## intermetallic FeCo4Ni4 (I4/mmm)
PET-OMat-S (machine-learned potential) results
lowest zone-center optical phonon frequency (negative if imaginary): 164.0 cm^-1

## Y8SbB18 (R3m), middle pair
r2SCAN+SOC results
remark: doubtful: it includes the strain energy of another functional's geometry
pair association energy (negative favors association): 0.591 eV

## VWN2 (P3m1)
HSE06 hybrid DFT results
D(E) averaged from about 0.4 eV below to about 0.4 eV above EF: 0.340 states/eV per atom

## intermetallic HfMn8Al3 (P3m1), neutral missing Al atom (next to 4 Al and 12 Mn), simulation box of 36 atoms
r2SCAN meta-GGA results
remark: doubtful
D(E) averaged from about 0.4 eV below to about 0.4 eV above EF: 0.768 states/eV per atom
spin polarization around the Fermi energy: -29.72 %
total spin moment ms of the cell: 25 μB
maximum local spin moment: 3.288 μB

## ordered In4.5Ga0.5Sn (P4/mmm), neutral antisite Sn on the In sublattice (site 2 of 4), 24 atoms per supercell, pure elements as reference
DFT (PBEsol) results
defect formation enthalpy ΔHf: -0.06 eV

## indium gallium aluminum arsenide In3GaAl3As7 (Imm2), neutral missing As atom (site 2 of 7), 28 atoms per supercell, pure elements as reference
r2SCAN meta-GGA results
remark: doubtful: it includes the strain energy of another functional's geometry
defect formation enthalpy ΔHf: 4.13 eV

## tantalum molybdenum silicide Ta3Mo3Si8 (Amm2)
r2SCAN meta-GGA results
crystallographic density Dx: 8.693 g cm⁻³
avg. NN distance rNN: 2.629 Å
unit cell dimension a: 4.589 Å
b-axis length: 4.588 Å
unit cell dimension c: 19.15 Å
avg. distance from Mo to its 10 NNs: 2.710 Å

## ZrTiPt2Si2 (Pmc21), (010) surface, 7.4 Å film
LDA (VWN) results
remark: doubtful: it includes the strain energy of another functional's geometry
surface energy per unit area: 2.59 J/m2

## ordered Cd0.75Zn0.25S0.25Te0.75 (Amm2), neutral antisite Te on the S sublattice, 32 atoms per supercell, pure elements as reference
DFT-LDA results
remark: doubtful: it includes the strain energy of another functional's geometry
defect formation enthalpy ΔHf: -0.10 eV

## barium yttrium oxide Ba3Y2O6 (I4/mmm), (101) facet, 12.8 Å thick film
r2SCAN meta-GGA results
avg. NN distance rNN: 2.279 Å
slab thickness d between the centres of the outermost atoms: 12.16 Å
smallest interatomic separation: 2.102 Å

## cesium cobalt oxide CsCo3O6 (C2/m), neutral missing Co atom (site 2 of 2), 30 atoms per supercell, pure elements as reference
DFT-LDA results
remark: doubtful: it includes the strain energy of another functional's geometry
defect formation enthalpy ΔHf: 5.07 eV

## TiHfZrTaSe8 (Cm)
rev-vdW-DF2 results
average volume per atom: 23.3 Å³/atom

## intermetallic CoSn8 (P-62m)
DFT (PBEsol) results
D(E) averaged from about 0.2 eV below to about 0.2 eV above EF: 0.516 states/eV per atom
Hill-averaged shear modulus GH: 10.08 GPa
Young's modulus (Voigt–Reuss–Hill average): 28.52 GPa
elastic stiffness constant C11: 65.72 GPa
elastic stiffness constant C12: 53.35 GPa
elastic stiffness constant C13: 46.34 GPa

## Ca4Zn4AsP3H4 (Cm)
r2SCAN meta-GGA results
hole effective mass mh* harmonically averaged over directions: 0.408 m_0
formation energy referenced to the P63mc phases of CaZnPH and CaZnAsH: 1.848 meV/atom

## La6Pt4CuAuIn6 (P-62m)
PET-MAD-S 1.6 (machine-learned potential) results
ΔHf: -0.98 eV per atom

## Sc4InGeC2 (P-6m2), neutral antisite Sc on the Ge sublattice, simulation box of 32 atoms
HSE06 hybrid DFT results
D(E) averaged from about 0.4 eV below to about 0.4 eV above EF: 0.350 states/eV per atom